At the rev-vdW-DF2 level, the reaction Al(CH2CHCH2)(N(CH3)2)2* → Al(CH2CHCH2)(N(CH3)2)* + N(CH3)2* on Al/Rh-terminated RhAl(110) shows a Al-N distance in the transition state (breaking bond) of 3.28 Å, a magnitude of the transition state's imaginary frequency (rigid slab) of 126 cm-1, a net Bader charge on the adsorbate in the transition state of -0.19 e and a zero-point correction to the forward barrier of -0.07 eV.
At the ωB97M-V without VV10//ωB97X-D3(BJ) level, gaseous Mo(C6H6)(CO) (name: (benzene)(carbonyl)molybdenum) shows a dipole moment of 2.69 D.
According to r2SCAN+rVV10, H2O2 adsorbed on chlorinated rutile TiO2(110), with 2.6 terminal Cl and 2.6 bridging Cl per nm² (coverage 0.87 per nm², intact) (remark: at best metastable, as a reacted form is lower in r2SCAN+rVV10) has a shortest bond from adsorbate O to surface Ti of 2.35 Å, a shortest hydrogen bond (O-H···Cl, from the adsorbate's H to the acceptor) of 2.39 Å, a largest change in O-H bond length on adsorption of 0.015 Å and a largest change in O-O bond length on adsorption of 0.006 Å.
At the r2SCAN molecular dynamics level, the recoil ejection of SiCl from the surface of Si0.5Ge0.5(100)-(2×1), with one Cl on each dimer atom (kick along the outward normal to the group SiCl as a whole, which has 3 Si-Ge bonds to the surface and whose Si lies 2.03 Å below the highest atom, 1.22 nm² cell at 0 K, one trajectory after a recoil of 7.69 eV) shows a gain in potential energy (at 12.38 fs) of 1.10 eV, a gain in potential energy (at 24.25 fs) of 2.81 eV, a gain in potential energy (at 37.85 fs) of 4.15 eV, a gain in potential energy (at 54.86 fs) of 4.80 eV, a gain in potential energy (at 74.87 fs) of 4.77 eV and a gain in potential energy (at 98.87 fs) of 5.14 eV.
According to optB88-vdW//rev-vdW-DF2, an adlayer of (CH3)3CN on the Si-terminated (10-12) surface of NbSi2 (1.53 nm² cell) (remark: not checked against measurements; the surface itself rearranges; at best metastable in rev-vdW-DF2; may be far too high, as forms that rebuild the surface were set aside) has a mean formation energy per adsorbate (5.2 per nm², against CH4(g), NH3(g) and H2(g)) of 3.46 eV.
At the r2SCAN with semicore states level, an In atom (bonded to 5 O at 2.05 to 2.19 Å) in amorphous InZnO_x (In/Zn = 1/2) (defect-free, quenched sample 2) (remark: such values missed their lab check, which had only other elements; a learned potential made the glass) shows a quadrupole coupling C_Q of ¹¹⁵In of -68 MHz.
At the RPBE on r2SCAN geometries level, Vac_Mo migration in molybdenum (Im-3m) (self-diffusion) shows an activation energy of diffusion with equilibrium vacancies of 3.98 eV.
According to r2SCAN, an O atom (bonded to 2 In and 1 Ga; 3.37 Å from the defect) at interstitial H (charge +1; as a hydroxyl; nearest metals In at 2.4 Å, In at 2.6 Å, Ga at 2.7 Å, In at 3.1 Å and In at 3.3 Å) in a-InGaZnO (In:Ga:Zn = 2:2:1) (remark: such values missed their lab check; a learned potential made the glass; includes a lasting rearrangement of the glass) has a quadrupole coupling C_Q of ¹⁷O of 5.23 MHz and a field-gradient asymmetry η of 0.31.